compound; symmetry; lab value; method; result
tetragonal Rb₂TaSCl₅; I4mm, #107; -; rev-vdW-DF2; "VRH shear modulus G 8.99 GPa; Young's modulus E in the Hill approximation 22.93 GPa; elastic stiffness constant C11 34.92 GPa; elastic stiffness constant C12 6.44 GPa; elastic stiffness constant C13 11.93 GPa"
orthorhombic SrPb₂F₆; Immm, #71; -; GGA-PBEsol; "VRH shear modulus G 26.81 GPa; Young's modulus E in the Hill approximation 71.87 GPa; Voigt-Reuss-Hill Poisson ratio ν_VRH 0.340; vL (polycrystal) 4.035 km s⁻¹; S-wave velocity of the polycrystalline material 1.985 km s⁻¹"
trigonal Cd₂HgSeTe₂; P3m1, #156; -; GGA-PBEsol; "VRH shear modulus G 13.75 GPa; Young's modulus E in the Hill approximation 37.36 GPa; elastic stiffness constant C11 66.69 GPa; elastic stiffness constant C12 35.40 GPa; elastic stiffness constant C13 30.30 GPa; elastic stiffness constant C33 70.44 GPa"
orthorhombic Ca₂SiO₄; Fddd, #70; Ca2SiO4 (phase not stated): Young's modulus = 140 GPa; MACE-MPA-0 (machine-learned potential); "VRH shear modulus G 46.77 GPa; Young's modulus E in the Hill approximation 120.7 GPa; Voigt-Reuss-Hill Poisson ratio ν_VRH 0.290; vL (polycrystal) 7.253 km s⁻¹; S-wave velocity of the polycrystalline material 3.945 km s⁻¹; θD from elastic constants 549.0 K"
chalcopyrite CuGaSe₂; -; -; GGA-PBEsol; "VRH shear modulus G 30.73 GPa; Young's modulus E in the Hill approximation 80.51 GPa; elastic stiffness constant C11 96.37 GPa; elastic stiffness constant C12 57.90 GPa; elastic stiffness constant C13 57.84 GPa; elastic stiffness constant C33 95.65 GPa"
SrNb2O6; C2/m; -; GGA-PBEsol; "VRH shear modulus G 45.89 GPa; Young's modulus E in the Hill approximation 118.5 GPa; Voigt-Reuss-Hill Poisson ratio ν_VRH 0.292; vL (polycrystal) 5.768 km s⁻¹; S-wave velocity of the polycrystalline material 3.128 km s⁻¹"
rhombohedral ordered Hg₀.₂₅Zn₀.₇₅Se₀.₇₅Te₀.₂₅; R3m, #160; -; PET-OMAD-S (machine-learned potential); "VRH shear modulus G 21.75 GPa; Young's modulus E in the Hill approximation 57.63 GPa; elastic stiffness constant C11 87.04 GPa; elastic stiffness constant C12 39.07 GPa; elastic stiffness constant C13 35.17 GPa; elastic stiffness constant C33 102.0 GPa"
tetragonal Cs₄TlBr₅; I4, #79; -; GGA-PBEsol; "VRH shear modulus G 5.59 GPa; Young's modulus E in the Hill approximation 14.61 GPa; elastic stiffness constant C11 27.90 GPa; elastic stiffness constant C12 7.93 GPa; elastic stiffness constant C13 4.13 GPa"
hexagonal Mo₆GeSi₂; P-62m, #189; -; PET-OMat-S (machine-learned potential); "VRH shear modulus G 64.61 GPa; Young's modulus E in the Hill approximation 177.0 GPa; elastic stiffness constant C11 298.9 GPa; elastic stiffness constant C12 217.6 GPa; elastic stiffness constant C13 178.7 GPa; elastic stiffness constant C33 295.6 GPa"
tetragonal LaSiAl₃; I4mm, #107; -; PET-MAD-S 1.6 (machine-learned potential); "VRH shear modulus G 32.95 GPa; Young's modulus E in the Hill approximation 87.55 GPa; elastic stiffness constant C11 125.7 GPa; elastic stiffness constant C12 68.48 GPa; elastic stiffness constant C13 61.09 GPa; elastic stiffness constant C33 133.0 GPa"
orthorhombic HfRuSi; Pnma, #62; -; r²SCAN; "VRH shear modulus G 99.00 GPa; Young's modulus E in the Hill approximation 256.4 GPa; Voigt-Reuss-Hill Poisson ratio ν_VRH 0.295; vL (polycrystal) 5.602 km s⁻¹; S-wave velocity of the polycrystalline material 3.022 km s⁻¹; θD from elastic constants 401.0 K"
rhombohedral ordered In₀.₄Ga₀.₆N; R3m, #160; -; GGA-PBEsol; "VRH shear modulus G 73.56 GPa; Young's modulus E in the Hill approximation 191.3 GPa; elastic stiffness constant C11 273.8 GPa; elastic stiffness constant C12 102.6 GPa; elastic stiffness constant C13 88.04 GPa"
monoclinic ZnSiPAs; Cc, #9; -; MACE-MPA-0 (machine-learned potential); "VRH shear modulus G 36.82 GPa; Young's modulus E in the Hill approximation 96.12 GPa; Voigt-Reuss-Hill Poisson ratio ν_VRH 0.305; vL (polycrystal) 5.746 km s⁻¹; S-wave velocity of the polycrystalline material 3.043 km s⁻¹; θD from elastic constants 368.1 K"
tetragonal AgCuZnSiTe₄; I-4, #82; -; GGA-PBEsol; "VRH shear modulus G 21.17 GPa; Young's modulus E in the Hill approximation 56.22 GPa; elastic stiffness constant C11 72.53 GPa; elastic stiffness constant C12 44.13 GPa; elastic stiffness constant C13 46.03 GPa; elastic stiffness constant C33 71.96 GPa"
rhombohedral ordered Cd₀.₂Hg₀.₆Zn₀.₂S; R3m, #160; -; Stillinger-Weber (force field); "VRH shear modulus G 29.57 GPa; Young's modulus E in the Hill approximation 78.36 GPa; elastic stiffness constant C11 117.9 GPa; elastic stiffness constant C12 53.37 GPa; elastic stiffness constant C13 51.39 GPa; elastic stiffness constant C33 122.6 GPa"
Al5N2P2Sb; R3m; -; PET-OMat-S (machine-learned potential); "VRH shear modulus G 34.59 GPa; Young's modulus E in the Hill approximation 91.16 GPa; elastic stiffness constant C11 119.1 GPa; elastic stiffness constant C12 39.63 GPa; elastic stiffness constant C13 74.82 GPa; elastic stiffness constant C33 170.5 GPa"
trigonal W₂VSi₂C₅; P3m1, #156; -; PET-MAD-S 1.6 (machine-learned potential); "VRH shear modulus G 92.63 GPa; Young's modulus E in the Hill approximation 245.0 GPa; elastic stiffness constant C11 356.8 GPa; elastic stiffness constant C12 140.4 GPa; elastic stiffness constant C13 156.0 GPa; elastic stiffness constant C33 475.7 GPa"
Cu2ZnGeTe2Se2; P1; -; SevenNet-l3i5 (machine-learned potential); "VRH shear modulus G 19.24 GPa; Young's modulus E in the Hill approximation 51.69 GPa; highest Gamma-point phonon wavenumber of the calculated cell 228.0 cm⁻¹; mixing enthalpy with respect to I-4 Cu₂ZnGeTe₄ and I-4 Cu₂ZnGeSe₄ 7.742 meV per atom; Voigt-Reuss-Hill Poisson ratio ν_VRH 0.344; vL (polycrystal) 3.794 km s⁻¹"
CdHgZn2Te4; P3m1; -; Stillinger-Weber (force field); "VRH shear modulus G 19.01 GPa; Young's modulus E in the Hill approximation 50.43 GPa; elastic stiffness constant C11 80.51 GPa; elastic stiffness constant C12 37.82 GPa; elastic stiffness constant C13 31.97 GPa; elastic stiffness constant C33 72.38 GPa"
trigonal B₃P₂Sb; P3m1, #156; -; PET-OMAD-S (machine-learned potential); "VRH shear modulus G 102.9 GPa; Young's modulus E in the Hill approximation 247.0 GPa; elastic stiffness constant C11 284.7 GPa; elastic stiffness constant C12 69.55 GPa; elastic stiffness constant C13 51.12 GPa; elastic stiffness constant C33 323.9 GPa"
tetragonal Ti₄TaC₄; I4/m, #87; -; MACE-MPA-0 (machine-learned potential); "VRH shear modulus G 163.7 GPa; Young's modulus E in the Hill approximation 403.5 GPa; elastic stiffness constant C11 487.0 GPa; elastic stiffness constant C12 125.6 GPa; elastic stiffness constant C13 132.3 GPa; elastic stiffness constant C33 508.2 GPa"
tetragonal SiS₂; I-42d, #122; -; GGA-PBEsol; "VRH shear modulus G 19.24 GPa; Young's modulus E in the Hill approximation 46.61 GPa; elastic stiffness constant C11 54.37 GPa; elastic stiffness constant C12 -3.29 GPa; elastic stiffness constant C13 26.34 GPa"
BaSrTe2; R3m; -; PET-MAD-S 1.6 (machine-learned potential); "VRH shear modulus G 17.35 GPa; Young's modulus E in the Hill approximation 44.16 GPa; elastic stiffness constant C11 49.99 GPa; elastic stiffness constant C12 21.47 GPa; elastic stiffness constant C13 20.98 GPa; elastic stiffness constant C33 66.84 GPa"
rhombohedral Ba₂SrB₂O₆; R-3m, #166; -; r²SCAN; "VRH shear modulus G 32.10 GPa; Young's modulus E in the Hill approximation 85.29 GPa; elastic stiffness constant C11 169.3 GPa; elastic stiffness constant C12 87.76 GPa; elastic stiffness constant C13 52.64 GPa"